clean Ru(0001) surface, reaction MoO2Cl2 → MoO2Cl2* (between the inhibitors) at a full inhibitor layer of (dimethylamino)trimethylsilane (bound by SiMe3(NMe2) → SiC5H14N* + ½ H2; 1.9 per nm²), cell footprint 1.57 nm² by optB88-vdW//r2SCAN+rVV10 (remark: not checked against measurements; the inhibitors move aside, over an unknown barrier) => final-state energy with products adsorbed, relative to reactants at infinite separation -2.23 eV
reaction Mo(CH2CHCH2)Cp(CO)2* + O* → Mo(cyclo[CCHCHCHCH])(CH2CHCH2)(CO)2* + OH* on Mo(321) by RPBE//rev-vdW-DF2 (remark: this method puts whole depositions too far uphill) => reaction energy for separately adsorbed reactants and products -0.22 eV